Task: estimate the TASK result for H_i near the interface between amorphous Al2O3 and β-Ga2O3(-201) (5.0 Å into the β-Ga2O3 from interface 2, bonded to 1 O at charge +1, bonded to 2 Ga at charge -1) (remark: one site in one model; shallow levels aren't counted).
Answer: stable charge with the Fermi level at the VBM of β-Ga2O3 1 e and stable charge with the Fermi level at the CBM of β-Ga2O3 -1 e